Computed values

With ωB97X-D3(BJ), we obtain for the saddle point for the gas-phase HfH3(CH3O) + SiH4 → HfH4 + SiH3OCH3 ligand-exchange reaction (singlet-state reaction) a magnitude of the imaginary frequency of 284 cm-1, a Hf-Si distance (additional bond between the two reactants) of 3.08 Å, a Hf-Si Mayer bond order (additional bond between the two reactants) of 0.20 and a total Hirshfeld charge on the first reactant's atoms of 0.08 e.
With r²SCAN ΔSCF on r²SCAN+rVV10 geometries, we obtain for a C atom (in C8H20N2Si; bonded to 3 H and C; 3.1 Å above the adsorbate-free surface's top heavy atom; one of 2 alike) of reacted SiH2(NEt2)2 (split into C8H21N2Si (on Mo) and H (on Mo)) on clean Mo(110) surface (coverage 0.65 × 10¹⁴ cm⁻²) (remark: its lab check passed, but had no case like this; other products may be lower) a core-level C 1s binding energy (from the Fermi level, calibrated to one measured line) of 284.67 eV.
With LAK on r²SCAN geometries, we obtain for an O atom (bonded to 3 Ga at 1.81 to 2.03 Å) in a-Ga-Zn-O (cation ratio Ga:Zn = 1:2) (sample 5, generated by quenching, no defect introduced) (remark: such values missed their lab check; a learned potential made the glass; the sign means little, as η is near 1) a quadrupole coupling C_Q of ¹⁷O of -3.81 MHz.
With ωB97M-V/SMD//B3LYP-D4 with no outer waters, we obtain for aqueous-phase [Fe(C5H11NO2S)(OH)(H2O)4]2+ (octahedral, sextet, ligand bound by 1 carboxyl O, protonated at amine N; ligand, in any protonation state: L-methioninate) an intrinsic atomic orbital charge on Fe of 1.91 e, an intrinsic atomic orbital charge on the L-methioninate ligand of 0.27 e, a mean intrinsic atomic orbital charge per water ligand of 0.10 e, an intrinsic atomic orbital charge on the hydroxide ligand of -0.57 e, an intrinsic atomic orbital charge on the most positive H of 0.444 e and a spin population on Fe of 4.31.
With HSE, we obtain for Li on Al's site in wurtzite AlN [P63mc] (charge +1, spin 3/2, about C3v symmetry, nucleus: N with 3 Al at 1.89 to 1.92 Å and 1 Li at 2.09 Å, with the most spin, mean of 3 alike) an isotropic ¹⁴N hyperfine coupling a of 6.19 MHz, an axial ¹⁴N hyperfine coupling b (A∥ = a + 2b) of 11.2 MHz, a quadrupole coupling eQVzz/h of ¹⁴N of 5.42 MHz, a field-gradient asymmetry η of 0.01, a net spin on the atom (in its Voronoi cell) of 0.721 electrons and a net s spin on the atom (in its PAW sphere) of 0.016 electrons.
Calculations on a lone Bi adatom on stepped Ru(0001) at the B step (triangular microfacet) with transition-state theory on r²SCAN+rVV10 with PBEsol's prefactor (remark: this method missed its lab check on barriers; the slab's magnetism may be an artefact) yield a rate per path of hopping on the terrace (25 °C) of 7.7e+08 s⁻¹, a rate per path of hopping on the terrace (100 °C) of 3.4e+09 s⁻¹, a rate per path of hopping on the terrace (250 °C) of 1.8e+10 s⁻¹ and a rate per path of hopping on the terrace (400 °C) of 4.6e+10 s⁻¹.
Calculations on interstitial Na at the antiphase boundary on (110) in GaP [F-43m, No. 216] (after lateral slip from the ideal stacking, q = +1, E − E_bulk, with E_bulk at its most stable bulk site) with r²SCAN (VASP) (remark: not checked against measurements) yield a site energy (1.0 Å from the fault's middle, beside 5 Ga and 5 P) of -0.030 eV, a site energy (1.0 Å from the fault's middle, beside 3 P and 1 Ga) of 0.225 eV, a site energy (2.9 Å from the fault's middle, beside 4 Ga and 6 P) of -0.103 eV, a site energy (2.9 Å from the fault's middle, beside 4 P) of 0.218 eV, a site energy (4.8 Å from the fault's middle, beside 4 Ga and 6 P) of 0.009 eV and a site energy (4.8 Å from the fault's middle, beside 4 P) of 0.157 eV.
Calculations on interstitial O transport along the Σ3 (112)[1-10] symmetric tilt grain boundary of CsCl-prototype IrAl with GGA-PBEsol (remark: not checked against measurements) yield a segregation energy from the same defect in bulk IrAl (negative if bound) of -1.64 eV.
With TASK, we obtain for interstitial hydrogen near the Si2N2O/Si(001) heterointerface (d = 1.3 Å into Si from interface 2, 2-fold Si coordination for q = +1, 1-fold for q = -1) (remark: one site in one model; the same calculation in HSE06 missed its lab check) a transition level above valence band of Si (+1/-1) of 0.45 eV.
Calculations on P on Si's site with added H near the interface of HfO2/SiO2 on Si(001) (depth 2.1 Å in the Si, upper (001) face against SiO2, interface 1) with r²SCAN (remark: one site in one model; one charge is only metastable; includes a wider rearrangement of the stack; the same calculation in HSE06 missed its lab check) yield a transition level above valence band of Si (+2/+1) of 1.03 eV, a transition level above valence band of Si (+2/0) of -0.36 eV and a transition level above valence band of Si (+1/0) of -1.76 eV.
Calculations on Zn-O bond cleavage in Zn(OH)(H2O)2-OZn(OH)(H2O)2 (a cluster model for In, Ga, Zn or Sn oxides such as IGZO or ITO) by H2PO4⁻ in aqueous solution (1 M etchant, 3 more waters treated explicitly, bond from the metal to the incoming group forms first) with PBE0-D3(BJ)/SMD//B3LYP-D4 (remark: this method missed its lab check; the change with temperature is unreliable; the metal has fewer neighbors than in many solids, so may react far more easily than its film; the metal may hold too few waters; ωB97M-V's barriers on metals are below measured ones; forms with a further bridge, which can be much lower, were left out) yield a log10 of the Eyring rate per bond in s⁻¹ (80 °C, 1 mol/L of etchant) of 9.8 and a log10 of the Eyring rate per bond in s⁻¹ (160 °C, 1 mol/L of etchant) of 10.4.
With HSE06 on r²SCAN geometries, we obtain for an O atom (bonded to 1 Ga and 2 Zn; 2.87 Å from the defect) at an O vacancy (charge +2; the missing O was bonded to 4 Zn; nearest metals Zn at 2.1 Å, Zn at 2.4 Å, Zn at 2.6 Å, Zn at 3.0 Å and Ga at 3.2 Å) in a-Ga-Zn-O (cation ratio Ga:Zn = 1:5) (remark: such values missed their lab check; a learned potential made the glass; includes a lasting rearrangement of the glass) a quadrupole coupling C_Q of ¹⁷O of 4.51 MHz.
Calculations on a recoiling P atom in InP [F-43m, No. 216] (one simulation of a primary knock-on atom with 4 bonds to indium, 0 K cell of 144 atoms, launched with 17.2 eV roughly 3° off [-1-1-1] and 3° from head-on toward a bonded neighbor, launch line passing 0.1 Å from the indium atom 2.5 Å ahead) with r²SCAN molecular dynamics (remark: may be off, as a trajectory didn't conserve energy well) yield a kinetic energy of the struck atom (at 39.32 fs) of 6.49 eV, a kinetic energy of the struck atom (at 57.67 fs) of 5.67 eV, a kinetic energy of the struck atom (at 87.47 fs) of 1.20 eV, a kinetic energy of the struck atom (at 132.72 fs) of 0.37 eV, a kinetic energy of the struck atom (at 195.33 fs) of 0.31 eV and a kinetic energy of the struck atom (at 289.25 fs) of 0.27 eV.
Calculations on Mn on Re's site in Re [P63/mmc] with r²SCAN (remark: not checked against measurements) yield a solution energy (against bulk Mn) of 0.36 eV.
With r²SCAN+rVV10 on rescaled r²SCAN geometries, we obtain for a Br_i center in AlN2Ti [I41/amd, No. 141] (host N forced off its site and replaced there by Br, exposed to 1 bar HBr + 1 bar H2, compound formation suppressed) (remark: not checked against measurements; the small cell strains the interstitial, raising its energy) a log10 of the solubility in Br atoms per host atom (100 °C) of -146.8, a log10 of the solubility in Br atoms per host atom (400 °C) of -83.8 and a log10 of the solubility in Br atoms per host atom (800 °C) of -54.5.
With ωB97M-V/SMD//B3LYP-D4, we obtain for the aqueous cleavage of the Si-N bond of Si(NH2)3-N(CH3)SiH3 (a cluster model of SiCN) by water (3 further explicit waters, in pure water, associative path) (remark: this method missed its lab check; the change with temperature is unreliable; ωB97M-V's Si-N barriers are far below those from measured etch rates) a Gibbs energy barrier at 80 °C (largest rise from the reactants or any minimum reached first) of 93.3 kJ/mol and a Gibbs energy barrier at 160 °C (largest rise from the reactants or any minimum reached first) of 107.8 kJ/mol.
With r²SCAN on a learned potential's geometries, we obtain for an additional O atom in a-W50Si20N30 (average over structural realizations) (remark: a learned potential made the glass; too high, as those sites weren't relaxed in DFT) a median energy of its other sites above the most stable of 2.27 eV.
Calculations on HfO2:Li (Pca2₁, 6.25% cation-site substitution, 4.69% of O sites vacant for charge balance) (stress-free, one Hf30Li2O61 SQS, homogeneous ferroelectric reversal, oxygen shifting across the cation planes via the Pbcm phase) with r²SCAN (remark: not checked against measurements) yield a switching barrier of 182.0 meV per formula unit, an energy of the reversed state relative to the start, with the dopants left in place of 25.3 meV per formula unit and a spontaneous polarization (half the charge switched along c) of 69.7 μC/cm².
With PBEsol at r²SCAN's lattice, we obtain for Al on Y's site next to Ca on Y's site in cubic Y2O3 [Ia-3] (charge -1, C1 symmetry) a mean distance from Al to 4 O neighbours (for the defect's Al) of 1.877 Å.
Calculations on a nearest-neighbor N_O–In_Zn pair in wurtzite OZn [P63mc, No. 186] (charge +1, spin 1/2, about C1 symmetry, nucleus: Zn with 3 O at 1.95 to 1.99 Å and 1 N at 1.99 Å, 1.99 Å from the atom with the most spin) with HSE (remark: the isotropic part lacks core polarization) yield a principal ⁶⁷Zn hyperfine value (smallest in size) of -6.67 MHz, a principal ⁶⁷Zn hyperfine value (middle in size) of -15.2 MHz and a principal ⁶⁷Zn hyperfine value (largest in size) of -20.5 MHz.
With GGA-PBEsol, we obtain for the band of the rock of CH3 bonded to C (4 modes per cell) at the reacting site after the step Ru(dmbd)(CO)3 → Ru(dmbd)(CO)2* + CO* (dmbd = 2,3-dimethylbutadiene) on clean W(110) surface (lateral cell size 1.1 nm²) (remark: not checked against measurements; the product may have lower forms) an infrared intensity (per cell, field normal to the surface) of 14 km/mol.
Calculations on the Cl_O defect in a-In-Zn-O (In/Zn = 2/1) (E_F = E_C, relative to ½Cl2 and ½O2, O site with In neighbors at 2.05, 2.10, 2.20 and 2.34 Å in the pristine host) with HISS (remark: a learned potential made the glass; not checked against measurements; one site in one model) yield a formation energy (charge +1) of 1.27 eV.
Calculations on the reaction AlH3(N(CH3)3)* → AlH3* + N(CH3)3* on Al/Rh-terminated RhAl(110) precovered with 3.0 PF3 per nm² (1.01 nm² cell) with harmonic transition-state theory on r²SCAN+rVV10//rev-vdW-DF2 (remark: the same calculation in rev-vdW-DF2 missed its lab check on clean surfaces' barriers; no saddle, and the path may rise further; may be too fast, as any rise to the separated fragments isn't counted) yield a log10 of the forward rate constant in s⁻¹ (200 °C) of 0.2, a log10 of the forward rate constant in s⁻¹ (300 °C) of 2.7, a log10 of the forward rate constant in s⁻¹ (400 °C) of 4.5 and a log10 of the reaction probability per collision from the gas (300 °C, if the layer doesn't block it) of 0.0.
With r²SCAN+rVV10, we obtain for the reaction Si-CH3 + HBr → Si-Br + CH4 of one molecule with one Si-CH3 bond in hydrogenated amorphous silicon carbide (SiC:H) with 42% H (modelled as Si40C44H60) (at one 1.88 Å bond picked for a low transition state, with the attacked Si bonded to 4 C, and the leaving C to 3 H and 1 Si at angles of 106°, 108° and 120° to the bond, with the molecule beside it, before it reacts) (remark: the glass is a bond-switching model) a distance from the attacked Si to the leaving C of 1.89 Å, a distance from the attacked Si to the molecule's Br of 3.65 Å, a distance from the molecule's Br to the transferred H of 1.45 Å and a distance from the leaving C to the transferred H of 2.79 Å.